Simulation summary

O_i in a TiN(001)/a-HfO2/TiN(001) stack with 5.2 extra O atoms/nm², 1.8 Å from the electrode's outer plane at interface 2, 8.6×10¹³ per cm² | DFT (PBEsol) (remark: one site in one model; the defect moves or rebonds away from this site; includes a wider rearrangement of the stack; only its sign was checked against measurements) | ΔSBH for electrons (positive = increase in effective work function) 0.21 eV